compound, space group, system, method, remark, result
monoclinic Rb2NbBr2I4, C2/m, -, DFT-r2SCAN, -, ΔEf -1.4 eV atom⁻¹
Ir5Pd, P4/mmm, -, DFT-r2SCAN, -, volume 14 Å³/atom
Ta2NbP3, -, "(10-10)-cut slab, film thickness ca. 10 Å, Miller–Bravais indices {11-20} in the hexagonal parent, Mo substitution at the outermost Ta positions", DFT-HSE06, -, calculated electronic band gap 0.0 eV
trigonal AuCuSn2, P3m1, "As_{Sn} (site 4 of 8), 1-in-24 replacement", DFT-r2SCAN, -, "near-Fermi-level density of states (DOS, window half-width ≈ 0.4 eV) 0.337 states/eV per atom"
BaSr2Zn, P4mm, "(110) surface, 11.4 Å film", vdW-DF-cx, doubtful: it includes the strain energy of another functional's geometry, γ_surf 0.7 J/m^2
TaMoCo4Pt2, Amm2, -, BEEF-vdW, -, "near-Fermi-level density of states (DOS, window half-width ≈ 0.4 eV) 0.810 states/eV per atom; electron spin polarization in an energy window around EF -15.27 %; maximum local spin moment 0.789 μB"
D019 MoCo3, -, "Y_{Mo}, 1-in-6 replacement", DFT-PBEsol, -, cell parameter a 5.082 angstrom; lattice parameter c 4.069 angstrom; average distance from the dopant site to its 12 nearest neighbors 2.617 angstrom; per-atom volume change ΔV/V0 2.678 %
NbNi2Al, P4/mmm, "(110) surface, 17.6 Å film", HISS, -, vacuum work function 4.4 eV
monoclinic TiNiAl6, C2/m, -, PET-OMat-S (machine-learned potential), without LO-TO splitting, highest phonon wavenumber at q = 0 (without LO–TO splitting) 352 cm-1
La4Y4Bi3Sb, I4mm, -, SevenNet-l3i5 (machine-learned potential), -, transverse elastic wave velocity in the polycrystal 1.360 km s⁻¹; Debye temperature from elastic wave velocities 143.9 K
cubic Mg2ZrRh, F-43m, "Sn_{Mg} (next to 4 Mg and 4 Zr), 1-in-16 replacement", optB88-vdW, doubtful: it includes the strain energy of another functional's geometry, substitutional energy -0.8 eV
tetragonal ScAg8, I4/mmm, "Sc_{Ag}^{0} (next to 11 Ag and 1 Sc), 27-atom supercell", DFT-PBEsol, -, "near-Fermi-level density of states (DOS, window half-width ≈ 0.4 eV) 0.505 states/eV per atom"
hexagonal RuIr3, P6_3/mmc, "(0001) face, 10.9 Å slab", DFT-HSE06, -, "near-Fermi-level density of states (DOS, window half-width ≈ 0.2 eV) 0.809 states/eV per atom"
monoclinic MgHgZnTe3, Cm, -, DFT-r2SCAN, -, ΔEf -0.6 eV atom⁻¹
orthorhombic La8Pt5AuPb2, Fmm2, -, DFT-HSE06, -, calculated electronic band gap 0.0 eV
YPdGa2Al4, P4/mmm, -, DFT-r2SCAN, -, volume 18 Å³/atom
rhombohedral K2TlSbCl6, R3, "Va_{K}^{0} (site 2 of 2), 30-atom supercell", DFT-r2SCAN, -, average outward displacement of the defect's nearest neighbors 0.221 angstrom; maximum host-atom displacement 0.325 angstrom
monoclinic LaY2Sc3O9, Cm, -, DFT (LDA), -, effective mass of electrons 1.00 m_0
RhZnSn, F-43m, -, DFT-r2SCAN, -, cell parameter a 6.077 angstrom; mass density 8.496 g cm⁻³; mean nearest-neighbour (NN) spacing 2.631 angstrom; closest atom–atom distance 2.631 angstrom
MgPd7Te2, Fmmm, "Br substituting for Te, 1 in 6", DFT-PBEsol, -, substitutional energy 1.3 eV
tetragonal SrMg2PtSi, I4mm, "(100) face, 6.6 Å slab", DFT-r2SCAN, -, vacuum work function 3.5 eV
orthorhombic SnGe2Se2Te, Cmc2_1, "(110) face, 11.4 Å slab", TPSS, doubtful: it includes the strain energy of another functional's geometry, γ_surf 0.1 J/m^2
tetragonal Cs2BaSrTe2F2, P4mm, -, DFT-PBEsol, -, bulk modulus 27 GPa
hexagonal Hf6MnAs2, P-62m, -, DFT-PBEsol, -, ΔEf -0.6 eV atom⁻¹